DFT results

With r2SCAN+rVV10, we obtain for Pu2SbTe [#123] an interband contribution to ε_2 at 0.5 eV of 20, an interband contribution to ε_2 at 0.75 eV of 14, an interband contribution to ε_2 at 1 eV of 14, an interband contribution to ε_2 at 1.25 eV of 12, an interband contribution to ε_2 at 1.5 eV of 10 and an interband contribution to ε_2 at 2 eV of 9.0.
With r2SCAN meta-GGA, we obtain for Sc4Pd2ZnIn [#166] an interband contribution to ε_2 at 3 eV of 8.0 and an interband contribution to ε_2 at 5 eV of 12.
Calculations on ZrTi5C6 [#12] with r2SCAN meta-GGA yield an interband contribution to ε_2 at 3 eV of 16 and an interband contribution to ε_2 at 5 eV of 11.
With r2SCAN meta-GGA, we obtain for Co2FeSi [#123] an interband contribution to ε_2 at 3 eV of 16 and an interband contribution to ε_2 at 5 eV of 7.9.
Calculations on Pd6Ag5Te [Immm] with r2SCAN meta-GGA yield an interband contribution to ε_2 at 3 eV of 9.3 and an interband contribution to ε_2 at 5 eV of 5.2.
Calculations on RuPt7 [Fm-3m] with r2SCAN meta-GGA yield an interband contribution to ε_2 at 0.5 eV of 233, an interband contribution to ε_2 at 0.75 eV of 149, an interband contribution to ε_2 at 1 eV of 86, an interband contribution to ε_2 at 1.25 eV of 56, an interband contribution to ε_2 at 1.5 eV of 38 and an interband contribution to ε_2 at 2 eV of 24.
With r2SCAN meta-GGA, we obtain for Ca2Cu5Ga5 [#47] an interband contribution to ε_2 at 3 eV of 10 and an interband contribution to ε_2 at 5 eV of 6.8.
With r2SCAN meta-GGA, we obtain for TiMoP2 [#44] an interband contribution to ε_2 at 3 eV of 16 and an interband contribution to ε_2 at 5 eV of 13.
With r2SCAN meta-GGA, we obtain for Mg2Ti2Pt3 [R3m] an interband contribution to ε_2 at 0.5 eV of 15, an interband contribution to ε_2 at 0.75 eV of 58, an interband contribution to ε_2 at 1 eV of 75, an interband contribution to ε_2 at 1.25 eV of 44, an interband contribution to ε_2 at 1.5 eV of 34 and an interband contribution to ε_2 at 2 eV of 19.
Calculations on Sc5GaS4 [#87] with r2SCAN meta-GGA yield an interband contribution to ε_2 at 0.5 eV of 30, an interband contribution to ε_2 at 0.75 eV of 18, an interband contribution to ε_2 at 1 eV of 10, an interband contribution to ε_2 at 1.25 eV of 12, an interband contribution to ε_2 at 1.5 eV of 15 and an interband contribution to ε_2 at 2 eV of 12.
Calculations on NbVPt2 [#123] with r2SCAN meta-GGA yield an interband contribution to ε_2 at 0.5 eV of 22, an interband contribution to ε_2 at 0.75 eV of 23, an interband contribution to ε_2 at 1 eV of 34, an interband contribution to ε_2 at 1.25 eV of 42, an interband contribution to ε_2 at 1.5 eV of 41 and an interband contribution to ε_2 at 2 eV of 35.
With r2SCAN meta-GGA, we obtain for Nb3GaN [Cmcm] an interband contribution to ε_2 at 3 eV of 17 and an interband contribution to ε_2 at 5 eV of 9.1.
Calculations on Ba2Au3Zn6 [#189] with r2SCAN meta-GGA yield an interband contribution to ε_2 at 0.5 eV of 102, an interband contribution to ε_2 at 0.75 eV of 63, an interband contribution to ε_2 at 1 eV of 37, an interband contribution to ε_2 at 1.25 eV of 22, an interband contribution to ε_2 at 1.5 eV of 22 and an interband contribution to ε_2 at 2 eV of 17.
With r2SCAN+U, we obtain for Co2Pd2O7 [#227] an interband contribution to ε_2 at 3 eV of 11 and an interband contribution to ε_2 at 5 eV of 7.6.
Calculations on CaSc3Pd4 [#166] with r2SCAN meta-GGA yield an interband contribution to ε_2 at 0.5 eV of 42, an interband contribution to ε_2 at 0.75 eV of 30, an interband contribution to ε_2 at 1 eV of 30, an interband contribution to ε_2 at 1.25 eV of 19, an interband contribution to ε_2 at 1.5 eV of 10 and an interband contribution to ε_2 at 2 eV of 6.7.
Calculations on Y2Ag5Zn5 [#47] with r2SCAN meta-GGA yield an interband contribution to ε_2 at 0.5 eV of 113, an interband contribution to ε_2 at 0.75 eV of 46, an interband contribution to ε_2 at 1 eV of 25, an interband contribution to ε_2 at 1.25 eV of 17, an interband contribution to ε_2 at 1.5 eV of 16 and an interband contribution to ε_2 at 2 eV of 8.5.